Simulation summary

compound; space group; method; magnetic moment [Bohr magnetons per atom]
lanthanum cobalt carbide La2Co5C3; P4/mbm, #127; DFT (r2SCAN); 0.5
Ti6RuCu3 intermetallic; P4mm, #99; r2SCAN+rVV10; 0.0
strontium yttrium gold silicide SrYAu2Si2; P-6m2, #187; DFT (r2SCAN); 0.0
MgGaSiN3; Cc, #9; hybrid DFT (HSE06); 0.0
germanium oxide; R32, #155; DFT (r2SCAN); 0.0
Os2B3; P63/mmc; DFT (r2SCAN); 0.0
ruthenium hafnium germanide Ru2HfGe; Fm-3m, #225; DFT (r2SCAN); 0.0
YPt2 intermetallic; Fd-3m, #227; DFT (r2SCAN); 0.0
strontium nickel germanide SrNi2Ge2; I4/mmm, #139; DFT (r2SCAN); 0.0
Cs3AuSn4; R3m; DFT (r2SCAN); 0.0
CdI2-type magnesium dichloride; -; vdW-DF-cx; 0.0
uranium tetraboride; P4/mbm, #127; DFT (r2SCAN); 0.0
cesium sodium telluride CsNaTe; P4/nmm, #129; HSEsol; 0.0
BiMnVO5; P-1; r2SCAN+U+rVV10; 0.0
HSI; P21; r2SCAN+rVV10; 0.0
MgRu4Sn3 intermetallic; R-3m, #166; DFT (r2SCAN); 0.0